DFT results

| Formula | Symmetry | Functional | Result |
|---|---|---|---|
| Co2 La1 N1 Sb1 | Cmcm | r²SCAN | Co–N nearest-neighbor distance 1.83 Å; Co–Sb nearest-neighbor distance 2.55 Å; La–N nearest-neighbor distance 2.69 Å |
| Sn-Bi compound SnBi3 | R-3m | r²SCAN+rVV10 | electric field gradient V_zz at Sn 2.56 ×10²¹ V/m²; η_Q(Sn) 0.00; electric field gradient V_zz at Bi -14.1 ×10²¹ V/m²; η_Q(Bi) 0.04; Bi quadrupolar coupling constant C_Q (absolute value) 144 MHz; Bi NQR frequency ν_NQR (highest line) 24.0 MHz |
| Pb2ZnPuO8 | C2/m | r²SCAN | calculated direct gap E_g^dir 1.18 eV; calculated E_g (with SOC) 0.96 eV |
| RbAgThSe3 | Cmcm | r²SCAN+rVV10 | formation enthalpy -1.52 eV atom⁻¹ |